DFT results

With r2SCAN ΔSCF on r2SCAN+rVV10 geometries, we obtain for a surface O atom (bonded to 3 Ti; accepting an H bond from F; 0.1 Å below the adsorbate-free surface's top heavy atom; one of 2 alike) beside reacted hexafluorobutadiene (split into C4HF5 (with H from the slab, with no bond to the surface) and HF (with H from the slab, with no bond to the surface)) on fully oxygen-covered TiN(111), with the O adatoms extending the N sublattice and a third of them carrying H (1.08 nm⁻² coverage) (remark: its lab check passed, but had no case like this; an idealized termination; other products may be lower) an O 1s binding energy (referenced to the Fermi level, calibrated to one measured line) of 530.21 eV.

With HSE06 on r2SCAN geometries, we obtain for an O atom (bonded to 1 In and 2 Zn; 2.87 Å from the defect) at an O vacancy (charge 0; the missing O was bonded to 2 In and 2 Zn; nearest metals Zn at 1.7 Å, In at 1.8 Å, In at 2.5 Å, Zn at 2.6 Å and Zn at 3.5 Å) in amorphous In-Ga-Zn-O (In:Ga:Zn = 1:1:2) (remark: such values missed their lab check; a learned potential made the glass) a NQCC C_Q for ¹⁷O of 5.03 MHz.

Calculations on a substitutional Co impurity at the Hf site in ordered Hf0.5Zr0.5O2 in Pc, No. 7 (M_tot = 3 μ_B at q = -2, M_tot = 2 μ_B at q = -3) with DD-r2SCAN (remark: a real capture probably passes through an excited state; from an extrapolated curve; such barriers missed their lab check, and real ones can be far lower) yield a non-radiative electron-capture barrier by Marcus theory, starting from charge state -2 of 0.15 eV.

Calculations on gaseous tBuSH (name: tert-butanethiol) with r2SCAN-D4//ωB97X-D3(BJ) yield an adiabatic ionization energy of 8.71 eV.

Calculations on loss of one Br atom from adsorbed SiBrCl2 to the surface, forming SiCl2* and Br*, on Si-terminated TiSi2 (C54) (111) with r2SCAN+rVV10//rev-vdW-DF2 (remark: not checked against measurements) yield a reaction energy at infinite separation of the adsorbed species of -0.04 eV.

With ωB97M-V//ωB97X-D3(BJ), we obtain for H⁻ formation from gaseous SiHFClI by electron-induced ion-pair dissociation, leaving SiFClI⁺ (remark: not checked against measurements) a 0 K thermochemical threshold energy of 10.86 eV.

Calculations on an isolated Ar⁰–Ta⁰ atom pair (lowest-lying electronic state obtained) with scalar-relativistic r2SCAN yield a relative energy E_rel of the second-lowest vs. the lowest electronic configuration found at 0.45 Å of 0.28 eV, a relative energy E_rel of the second-lowest vs. the lowest electronic configuration found at 0.5 Å of 0.10 eV, a relative energy E_rel of the second-lowest vs. the lowest electronic configuration found at 0.6 Å of 0.51 eV, a relative energy E_rel of the second-lowest vs. the lowest electronic configuration found at 0.7 Å of 0.75 eV, a relative energy E_rel of the second-lowest vs. the lowest electronic configuration found at 0.8 Å of 0.17 eV and a relative energy E_rel of the second-lowest vs. the lowest electronic configuration found at 0.9 Å of 0.64 eV.

Calculations on the gas-phase dissociation MoMe2 → MoMe + CH3 with B2GP-PLYP-D3(BJ)//ωB97X-D3(BJ) (remark: not checked against measurements) yield a bond strength (BDE, 0 K) of 2.32 eV.

Calculations on a Zn atom (neighbours O at 1.94, 1.98, 2.02 and 2.06 Å; nearest metal Zn at 2.64 Å; 3.96 Å from the defect) at an O vacancy holding two H (charge +1; as two H on metals; the missing O was bonded to 1 In and 3 Zn; nearest metals In at 1.9 Å, Zn at 2.1 Å, Zn at 2.2 Å, Zn at 2.4 Å and In at 3.3 Å) in a-InZnO (In:Zn = 1:3) with HSE06 on r2SCAN geometries (remark: a learned potential made the glass; the structure isn't a minimum in HSE06; the isotropic part lacks core polarization; this form is never the stable one in HSE06) yield an isotropic ⁶⁷Zn hyperfine coupling constant of -13.2 MHz, a ⁶⁷Zn hyperfine tensor eigenvalue closest to zero of -11.0 MHz, an intermediate-magnitude principal value of the ⁶⁷Zn hyperfine tensor of -13.7 MHz and a ⁶⁷Zn HFC tensor principal value of greatest magnitude of -15.0 MHz.

Calculations on interstitial vanadium (V, which isn't a vacancy) in diamond cubic Si in Fd-3m (in its lowest form at each charge) with HSE (remark: the spin is unsure; a doubtful electronic state) yield an ε(+2/+1) − E_VBM at ΔV/V = -1.5% (hydrostatic) of 0.420 eV, an ε(+2/+1) − E_VBM at ΔV/V = +1.5% (hydrostatic) of 0.442 eV, a CTL (+2/+1) referenced to the valence band edge, -2% in-plane biaxial strain on (001) of 0.300 eV, a CTL (+2/+1) referenced to the valence band edge, +2% in-plane biaxial strain on (001) of 0.268 eV, a (+2/+1) charge transition level above the VBM at -1% strain under uniaxial stress along [110] of 0.351 eV and a (+2/+1) charge transition level above the VBM at +1% strain under uniaxial stress along [110] of 0.397 eV.

Calculations on the cleavage of one H atom from adsorbed HCHO to form HCO* and H* on the Sc/Si termination of ScSi(010) (axes chosen so that c < a < b) with RPBE//rev-vdW-DF2 (remark: not checked against measurements; the program warned about an electronic state) yield a reaction energy at infinite separation of the adsorbed species of 0.31 eV.

Calculations on *SiCl2 → *SiCl + *Cl on Ru(0001) predosed with silicon to 15.7 atoms nm⁻² (surface cell area 1.02 nm²) with optB88-vdW//rev-vdW-DF2 (remark: not checked against measurements; the layer is metastable) yield a reaction energy at infinite separation of the adsorbed species of -0.14 eV.

With PBEsol + Boltzmann transport with a constant relaxation time, we obtain for YCu2Sn2 in P4/nmm (r2SCAN structure) (remark: the same calculation in r2SCAN missed its lab check on Hall coefficients for a constant mean free path) an ordinary low-field Hall coefficient R_H for B ∥ a at 295 K (negative for electrons) of 1.02 ×10⁻¹⁰ m³/C, a 295 K low-field ordinary Hall coefficient (B along c, electrons negative, holes positive) of 1.54 ×10⁻¹⁰ m³/C and an ordinary ⟨R_H⟩ (295 K, B → 0, orientation average) of 1.20 ×10⁻¹⁰ m³/C.

Calculations on O segregated at the Σ9 (221)[1-10] symmetric tilt grain boundary in fcc Ir (segregation site: most compressed Ir, boundary area per solute atom = 0.89 nm²) with r²SCAN (remark: this method missed its lab check; the solute relaxes over 1 Å off that site) yield an E_seg vs. substitutional solute in bulk Ir (E_seg < 0: segregation favored) of -0.21 eV.

With ωB97M-V//ωB97X-D3(BJ), we obtain for the gas-phase dissociative electron attachment e⁻ + SnMe2Br2 → SnMeBr2⁻ + CH3 (remark: not checked against measurements) a 0 K thermochemical threshold energy of -0.31 eV.

Calculations on SiIOH(ads) → SiOH(ads) + I(ads) on hexagonal MoSi2(10-11) (Si termination) with harmonic transition-state theory on r2SCAN+rVV10//rev-vdW-DF2 (remark: the same calculation in rev-vdW-DF2 missed its lab check on barriers; the saddle has no imaginary mode on a rigid slab; the barrier may be too low, as DFT didn't follow the whole path) yield a log10 k_fwd (s⁻¹) at 200 °C of 9.9, a log10 k_fwd (s⁻¹) at 300 °C of 10.6 and a log10 k_fwd (s⁻¹) at 400 °C of 11.1.

Calculations on 3C-SiC (space group F-43m) doped with 1.5×10²¹ cm⁻³ In occupying 3.12% of the C sites (periodic charge-neutral doping, pristine r2SCAN lattice constants, SOC not included) with HSE06 on r2SCAN geometries (remark: not checked against measurements) yield a calculated mean energy of the second-lowest majority-spin In p level in the gap (above the valence band edge) of 1.78 eV, a calculated bottom of the second-lowest majority-spin In p level in the gap (above the valence band edge) of 1.78 eV, a calculated top of the second-lowest majority-spin In p level in the gap (above the valence band edge) of 1.78 eV, a filling of the second-lowest majority-spin In p level in the gap of 100 % and a share on In of the second-lowest majority-spin In p level in the gap of 30 %.

Calculations on a polar o-phase (Pca21) ZrO2 (011) film with 16 layers of metal ions and vacuum on both sides (polar axis ∥ c, adsorbate-free, P+ and P− faces refer to the as-cut slab) with r2SCAN+rVV10 (remark: not checked against measurements; the film left that phase as it relaxed, and what it became depends on the search) yield a d_7,8 (cation layers numbered from the P+ surface) of 1.419 angstrom, a d_8,9 (cation layers numbered from the P+ surface) of 2.247 angstrom, a d_9,10 (cation layers numbered from the P+ surface) of 1.417 angstrom, a d_10,11 (cation layers numbered from the P+ surface) of 2.275 angstrom, a d_11,12 (cation layers numbered from the P+ surface) of 1.385 angstrom and a d_12,13 (cation layers numbered from the P+ surface) of 2.340 angstrom.

With r2SCAN+rVV10, we obtain for a 3-atom Au cluster on the bare m-HfO2(-111) surface (most stable 3D or vertical isomer) a shortest Au-Au internuclear distance in the cluster of 2.55 angstrom, a shortest adsorbate–O(surface) distance of 2.07 angstrom, a sum of the Bader charges of the cluster atoms of -0.13 e, a cluster-projected net spin moment, Hirshfeld scheme of 0.8 μ_B and a cluster–support adhesion energy, E_adh (gas-phase cluster fixed in the adsorbed geometry as reference, positive for binding) of 3.09 eV.

With r2SCAN+rVV10, we obtain for WCl5 adsorbed on a full inhibitor layer of acetic acid (bound by AcOH + OH* → C2H3O2* + H2O; 3.4 per nm²) on amorphous SiO2 surface with an OH density of 4.1 nm⁻² (1.45 nm² supercell) (remark: not checked against measurements; one patch of a glass that a learned potential made; the slab has a lower form) an adsorption energy of the intact molecule, negative when bound of -1.30 eV.

With LDA on r2SCAN+rVV10 geometries, we obtain for Gd-doped 180° (010) domain wall (Gd on the Zr site) in the polar orthorhombic Pca2_1 phase of ZrO2 (tetragonal order reversed and polar layers in registry across the DW (local Pbca structure), defect charge -1, site (0, 0, 0) of the nonpolar reference cell, 1 defect/54 Å² of DW, DW propagation by O displacement across the cation plane) (remark: not checked against measurements) a clean-wall barrier for an equal wall area of 0.690 eV.

Calculations on an isolated pair of neutral Ti and Pb atoms (lowest electronic state found, relative to the separate atoms) with scalar-relativistic PBE0 (remark: not checked against measurements; lacks spin-orbit coupling, which matters here) yield an interaction energy ΔE_int at 1 Å of 190.5 eV, an interaction energy ΔE_int at 1.1 Å of 127.1 eV, an interaction energy ΔE_int at 1.2 Å of 85.74 eV, an interaction energy ΔE_int at 1.3 Å of 57.98 eV, an interaction energy ΔE_int at 1.4 Å of 39.26 eV and an interaction energy ΔE_int at 1.5 Å of 26.12 eV.

Calculations on a Ga atom (neighbours O at 1.85, 1.87, 1.89, 2.00 and 2.17 Å; nearest metal Ga at 2.92 Å; 4.64 Å from the defect) at an O vacancy (charge +1; the missing O was bonded to 1 In, 2 Ga and 1 Zn; nearest metals Ga at 1.8 Å, In at 2.3 Å, Zn at 2.7 Å, Ga at 2.8 Å and Zn at 3.2 Å) in amorphous In-Ga-Zn-O (In:Ga:Zn = 1:4:1) with r²SCAN (remark: not checked against measurements; a learned potential made the glass; this method's Ga and In couplings were 30 to 70% too small in two measured radicals; the isotropic part lacks core polarization; this form is never the stable one in HSE06) yield an isotropic hyperfine parameter for ⁶⁹Ga of 146 MHz, a gallium-69 principal hyperfine value of least magnitude of 142 MHz, a gallium-69 principal hyperfine parameter A of intermediate magnitude of 142 MHz and a ⁶⁹Ga HFC tensor principal value of greatest magnitude of 153 MHz.

With rev-vdW-DF2, we obtain for the dissociation of adsorbed Al(N(CH3)2)(Cp) into adsorbed Al(Cp) and N(CH3)2 fragments on the Al/Ni-terminated NiAl(110) surface an Al-N separation at the saddle point for the dissociating bond of 2.98 angstrom, a rigid-slab imaginary frequency at the first-order saddle point, given as a positive number of 100 cm^-1, a net charge on the adsorbate at the saddle point (Bader partitioning) of 0.04 e and a change in forward activation energy on including zero-point energy of -0.02 eV.

With r2SCAN+rVV10, we obtain for a surface Mo atom (bonded to H and 10 Mo; level with the adsorbate-free surface's top heavy atom; one of 2 alike) beside reacted B2H6 (split into B2H5 (on Mo) and H (on Mo)) on Mo(110) (clean surface) (0.89 nm⁻² coverage) (remark: other products may be lower) an internuclear distance of the molybdenum-hydrogen bond of 1.91 angstrom, a d_min(Mo–Mo) of 2.64 angstrom and a largest bond length d(Mo–Mo) of 3.14 angstrom.

Calculations on SiMe3Cl adsorbed on bare amorphous InGaZnO4 (coverage 0.86 per nm², reacted: split into SiC3H9 (on O) and Cl (on Zn), 1 Si-Cl bond opened) with rev-vdW-DF2//r2SCAN+rVV10 (remark: not checked against measurements; one small patch, and a learned potential made the glass; other products may be lower) yield a ΔE_ads, reactive, from the gas phase (exothermic < 0) of -2.40 eV.

Calculations on Cu2CaSi2 in I4/mmm, No. 139 with LAK (remark: not checked against measurements) yield a S_F, summed over both spins of 24.6 Å⁻², an average Fermi velocity of 8.72 ×10⁵ m/s and a Fermi-level DOS per atom of 0.288 states/(eV atom).

With ωB97M-V//ωB97X-D3(BJ), we obtain for the gas-phase dissociative ionization e⁻ + FeCp(SiH3)(CO)2 → FeCp(SiH3)(CO)⁺ (rearranged) + CO + 2 e⁻ (remark: not checked against measurements; the double hybrid and the other functionals disagree; a ground state's spin is unsure) a 0 K thermochemical threshold energy of 8.47 eV.

Calculations on interstitial Cd in organosilicate glass (SiCOH) with a CH3/Si ratio of 2/3 (charge state 0, averaged over the lowest-energy site in each cell) with HSE06 on r2SCAN geometries (remark: not checked against measurements; the glass is a bond-switching model) yield a solution energy relative to a free Cd atom of 0.17 eV.

Calculations on wurtzite Ga0.75Sc0.25N doped with 16.7% B on the cation sites (unstressed, disorder represented by a single Ga28Sc12B8N48 quasirandom cell) with r2SCAN+rVV10 yield a mean Z* of N normal to the c axis of -2.75 e and a Z*_33(N), mean, with axis 3 along c of -2.86 e.

With r2SCAN+rVV10, we obtain for pseudomorphic Pd on Cu(110) (remark: this method missed its lab check on wetting) an average energy per atom to desorb the whole first monolayer as free atoms of 4.57 eV and an energy per atom to bury the first monolayer beneath the top substrate layer of -0.05 eV.

With r²SCAN, we obtain for a Ga atom (bonded to 4 O; 3.40 Å from the defect) at an O vacancy holding one H (charge -1; as H on metal; the missing O was bonded to 3 In and 1 Ga; nearest metals Ga at 1.6 Å, In at 2.3 Å, In at 2.6 Å, In at 3.0 Å and In at 3.6 Å) in amorphous In-Ga oxide (In:Ga = 3:1) (remark: not checked against measurements; a learned potential made the glass; it may ionize in a larger cell; metals trap two of the electrons, and in HSE06 such forms are almost never as stable as charge +1; without the cell's charged background, about 0.2 eV higher per unit of positive charge; with the core hole its sign may differ) an initial-state chemical shift of the Ga 1s binding energy from its mean in the defect-free film of -0.11 eV and a Ga 1s binding energy shift in the initial-state approximation, relative to the same atom without the defect of 0.14 eV.